First-principles data

PBEsol run on MoIr3 (P63/mmc), Cr substituting for Mo, 1 in 6 finished: substitution energy = 0.63 eV
PBEsol run on Cr (Pm-3n), Li substituting for Cr (14-fold site), 1 in 32 finished: substitution energy = 2.18 eV
optB88-vdW run on chalcopyrite zinc tin arsenide (I-42d), Ta dopant on a Zn site (TaZn), site fraction 1/8 (remark: doubtful: it includes the strain energy of another functional's geometry) finished: substitution energy = 2.02 eV
r2SCAN run on Sc3Ni4Ge4 (Immm), As dopant on a Ge site (AsGe) (9-fold site), site fraction 1/12 finished: substitution energy = -0.80 eV
r2SCAN run on ordered Cd0.6Hg0.4Se0.8Te0.2 (P1), Zn dopant on a Hg site (ZnHg) (next to 2 Se and 2 Te), site fraction 1/6 finished: substitution energy = -0.99 eV
SevenNet-l3i5+D3(BJ) (machine-learned potential) run on CdI2-type silicon disulfide, C dopant on a S site (CS), site fraction 1/48 finished: substitution energy = 3.82 eV
MACE-MPA-0 (machine-learned potential) run on Fe7B3 (P6_3mc), S dopant on a B site (SB), site fraction 1/12 finished: substitution energy = 1.02 eV
r2SCAN run on ordered SnS1.5Se0.5 (C2), Te dopant on a S site (TeS) (site 2 of 2), site fraction 1/18 finished: substitution energy = 0.52 eV
r2SCAN run on thiogallate-type cadmium thioaluminate, Ge dopant on an Al site (GeAl) (site 2 of 2), site fraction 1/10 finished: substitution energy = 3.45 eV
PBEsol run on YbRh6P4 (P3), S dopant on a P site (SP) (9-fold site), site fraction 1/12 finished: substitution energy = 1.81 eV
HSE06 run on Ag4TeO4S (P2_13), Cd dopant on an Ag site (CdAg) (3-fold site), site fraction 1/16 finished: substitution energy = -0.34 eV
PBEsol run on Mg2TaPd9 (P4/mmm), Cd dopant on a Mg site (CdMg), site fraction 1/8 finished: substitution energy = 0.83 eV
HSE06 run on TiMo2TaS8 (P-6m2), Fe dopant on a Mo site (FeMo), site fraction 1/6 (remark: doubtful: it includes the strain energy of another functional's geometry) finished: substitution energy = 3.61 eV
HSE06 run on cubic zirconium vanadate (Pa-3), Ti dopant on a Zr site (Ti_Zr), site fraction 1/4 (remark: doubtful: it includes the strain energy of another functional's geometry) finished: substitution energy = 1.53 eV
PET-OMat-S (machine-learned potential) run on Y2PdGa (P2_1/m), Zn dopant on a Pd site (ZnPd), site fraction 1/8 finished: substitution energy = 1.09 eV
PBEsol run on InAu2Bi (Pmmn), Pb dopant on an In site (PbIn), site fraction 1/8 finished: substitution energy = 0.38 eV
r2SCAN run on beta-PbO2 (P42/mnm), Pt substituting for Pb, 1 in 8 finished: substitution energy = 1.25 eV
r2SCAN run on Sc2IrPd3Si4 (C222), Ag dopant on a Pd site (AgPd) (4-fold site), site fraction 1/9 finished: substitution energy = 1.99 eV
PBEsol run on RuZn6 (Fm-3m), In dopant on a Zn site (InZn), site fraction 1/24 finished: substitution energy = 0.67 eV
r²SCAN+D4 run on laitakarite (Bi4Se3), C dopant on a Se site (CSe) (3-fold site), site fraction 1/12 finished: substitution energy = 4.66 eV
PBEsol run on c-Zr3N4 (I-43d), F substituting for N, 1 in 16 finished: substitution energy = -0.94 eV
MACE-MPA-0 (machine-learned potential) run on LiRuPb2O6 (P21/c), N substituting for O (site 3 of 3), 1 in 24 finished: substitution energy = 3.22 eV
HSE06 run on SnSi5C3Ge3 (Pmm2), B dopant on a C site (BC) (site 1 of 3), site fraction 1/12 (remark: doubtful: it includes the strain energy of another functional's geometry) finished: substitution energy = -0.83 eV
BEEF-vdW run on Ti2AlC MAX phase, Sb dopant on a Ti site (SbTi), site fraction 1/16 finished: substitution energy = 4.26 eV